* (NO2)B2F7 [C2]: the Bethe-Salpeter equation for an X-ray absorption spectrum (on r2SCAN's bands) X-ray absorption cross section at the first maximum of the oxygen K edge from the Bethe–Salpeter equation 7.75 Mb
* Ag5(PO4)Se [P4/nmm, tetragonal]: the Bethe-Salpeter equation for an X-ray absorption spectrum (on r2SCAN's bands) X-ray absorption cross section at the first maximum of the oxygen K edge from the Bethe–Salpeter equation 0.81 Mb
* (NO)(PF6) [Pa-3, cubic]: the Bethe-Salpeter equation for an X-ray absorption spectrum (on r2SCAN's bands) X-ray absorption cross section at the first maximum of the oxygen K edge from the Bethe–Salpeter equation 10.45 Mb
* (NO)(BF4) [P212121], element: O: the Bethe-Salpeter equation for an X-ray absorption spectrum (on r2SCAN's bands) X-ray absorption cross section at the first maximum of the oxygen K edge from the Bethe–Salpeter equation 9.90 Mb
* BiBO3 [R-3c, rhombohedral]: the Bethe-Salpeter equation for an X-ray absorption spectrum (on r2SCAN's bands) X-ray absorption cross section at the first maximum of the oxygen K edge from the Bethe–Salpeter equation 2.31 Mb
* TaOBr3 [C2/m, monoclinic]: the Bethe-Salpeter equation for an X-ray absorption spectrum (on r2SCAN's bands) X-ray absorption cross section at the first maximum of the oxygen K edge from the Bethe–Salpeter equation 3.16 Mb
* (NO)2(B2F7)(BF4) [C2, monoclinic]: the Bethe-Salpeter equation for an X-ray absorption spectrum (on r2SCAN's bands) X-ray absorption cross section at the first maximum of the oxygen K edge from the Bethe–Salpeter equation 9.04 Mb
* Sr8Bi4OF2 [I4/mmm, tetragonal]: the Bethe-Salpeter equation for an X-ray absorption spectrum (on r2SCAN's bands) X-ray absorption cross section at the first maximum of the oxygen K edge from the Bethe–Salpeter equation 2.58 Mb
* V3(O2)F13 [P21/m, monoclinic], element: O: the Bethe-Salpeter equation for an X-ray absorption spectrum (on r2SCAN's bands) X-ray absorption cross section at the first maximum of the oxygen K edge from the Bethe–Salpeter equation 2.62 Mb
* MgAl3NOF12 [Cm, monoclinic]: the Bethe-Salpeter equation for an X-ray absorption spectrum (on r2SCAN's bands) X-ray absorption cross section at the first maximum of the oxygen K edge from the Bethe–Salpeter equation 8.99 Mb
* Ca4(O2)F6 [P63/mmc]: the Bethe-Salpeter equation for an X-ray absorption spectrum (on r2SCAN's bands) X-ray absorption cross section at the first maximum of the oxygen K edge from the Bethe–Salpeter equation 5.58 Mb
* Bi4(O2)F10 [P-1, triclinic]: the Bethe-Salpeter equation for an X-ray absorption spectrum (on r2SCAN's bands) X-ray absorption cross section at the first maximum of the oxygen K edge from the Bethe–Salpeter equation 5.49 Mb